First-principles data

With r2SCAN+rVV10, we obtain for Sr5Sb3 in P6_3/mcm a percent change of axes for 1 percent of volume (a) of 0.21 and a percent change of axes for 1 percent of volume (c) of 0.58.

With DFT (r2SCAN), we obtain for MgGaAlSe4 in I-4 (remark: signs depend on the cell's orientation) a second-harmonic coefficient (d14) of 16.0 pm/V and a second-harmonic coefficient (d31) of -5.19 pm/V.